DFT results

1. amorphous SiO2 with one OH group to six Si (modelled as Si36O75H6), reaction Si-OH + H2 → Si-H + H2O of one molecule with one Si-OH bond, at one 1.61 Å bond picked as typical, with the attacked Si bonded to 4 O, and the leaving O to 1 H and 1 Si at an angle of 127° to the bond: r2SCAN+rVV10 (remark: this method missed its lab check on reaction energies; the glass is a bond-switching model) Gibbs free energy of reaction at 25 °C with the byproduct released to the gas phase and each gas at 1 bar 1.24 eV, Gibbs free energy of reaction at 400 °C with the byproduct released to the gas phase and each gas at 1 bar 1.12 eV, Gibbs free energy of reaction at 900 °C with the byproduct released to the gas phase and each gas at 1 bar 1.01 eV
2. zinc-blende InP (F-43m), Mn on In's site, charge -1, 5 unpaired electrons: GGA-PBEsol d_Mn–P (4 nearest P) 2.40 Å, force constant k of the Mn–P stretch (4 nearest P atoms) 4.6 eV/Å²
3. diffusion of Cu through the fcc Al lattice: RPBE (remark: the same calculation in r2SCAN missed its lab check) E(substitutional Cu) − E(most stable Cu state there) 0.00 eV, energy of substitutional Cu paired with an Al-site vacancy, relative to the lowest-energy Cu state there 0.64 eV
4. h-BN-like AlN with 41.7% Sc substitution on the cation sublattice, layers constrained to be planar, in-plane lattice fixed to that of wurtzite (0001) at +3% biaxial strain, one Al₂₈Sc₂₀N₄₈ special quasirandom structure: r2SCAN+rVV10 (remark: the same calculation in HSE06 missed its lab check) calculated energy gap (counting any defect levels) 1.60 eV
5. HNMe2 adsorbed on Si0.5Ge0.5(100)-(2×1), with one H on each dimer atom, molecular adsorption, coverage 0.82 nm⁻²: RPBE-D3//r2SCAN+rVV10 (remark: not checked against measurements; one random arrangement of the alloy) adsorption energy (negative if bound) -0.31 eV
6. Pt on Mo's site in free-standing monolayer 2H-MoTe2: r2SCAN+rVV10 (remark: such values missed their lab check) transition level ε(0/-1) measured from the VBM 0.86 eV, transition level ε(0/-1) measured down from the CBM 0.31 eV, vacuum-aligned ε(0/-1) -4.22 eV, transition level ε(-1/-2) measured from the VBM 1.40 eV, transition level ε(-1/-2) measured down from the CBM -0.23 eV, vacuum-aligned ε(-1/-2) -3.68 eV
7. gas-phase reaction WF5(OH) → WF4(OH) + F: r2SCAN-D4//PBE0-D3(BJ) bond strength as the dissociation enthalpy at T = 298 K 494.9 kJ/mol
8. gaseous V(NMe2)⁺, quartet, cation of: (dimethylamido)vanadium: ωB97X-D3(BJ) Hirshfeld charge on V 0.83 e, Hirshfeld partial charge of the N(CH3)2 ligand 0.17 e, Hirshfeld spin density on V 3.06, Hirshfeld spin pop. on NMe2 -0.06
9. OH-terminated α-cristobalite SiO₂(101) bearing 4.9 single Si–OH groups per square nanometer, Cl atom (in Cl2HHf; bonded to Hf; one of 2 alike) of the adsorbed product of the step O-HfCl3* + H2 → O-HfHCl2* + HCl (earlier: HfCl4 binds at O-H and loses Cl as HCl), surface coverage 0.61 nm⁻²: HSE06 ΔSCF on r2SCAN+rVV10 geometries (remark: its lab check passed, but had no case like this; the product may have lower forms) Cl 2p3/2 XPS binding energy referred to the vacuum level of the surface before adsorption and calibrated to a single measured peak 204.64 eV
10. clean (0001) facet of Ru, reaction hexyne → C6H9* + H* (by C-H scission; hexyne = 3-hexyne), 1.01 nm² periodic slab, gas held at 10 Pa: transition-state theory on optB88-vdW//r2SCAN+rVV10 (remark: r2SCAN+rVV10 missed its lab check on sticking probabilities) Arrhenius activation energy at 250 °C, relative to the adsorbed state 0.32 eV, log k (base 10, k in s⁻¹) for the surface reaction from the adsorbed state at 250 °C 10.1, decadic logarithm of the reverse reaction rate constant, k in s⁻¹, at 250 °C 7.2, log10 of the probability of reaction per gas-surface collision at 250 °C 0.0
11. reaction of [Cd(H₂O)₇]²⁺ with SO₄²⁻ in water to give [Cd(SO₄)(H₂O)₅] and 2 H₂O, ligand, in any protonation state: sulfate: LC-ωPBE-D3(BJ)/SMD//B3LYP-D4 with no outer waters (remark: the same calculation in ωB97M-V/SMD missed its lab check; the method's mean absolute error on like measurements is 8.8 log units) log stability constant (log₁₀ K) at 25 °C 11.5
12. Pt(111) without adsorbates, one impact of a neutral 6.8 eV Xe atom, approach at 30° from perpendicular, extrapolated incoming path passing two first-layer Pt atoms at 1.53 and 1.72 Å, target temperature 0 K, depth increasing inward from the highest host atom: r2SCAN molecular dynamics (remark: one trajectory, not a mean) potential energy gain after 1.3 fs -0.07 eV, potential energy gain after 24 fs -0.11 eV, potential energy gain after 44.4 fs -0.06 eV, potential energy gain after 65.1 fs 0.39 eV, potential energy gain after 87.5 fs 2.47 eV, potential energy gain after 92.8 fs 2.96 eV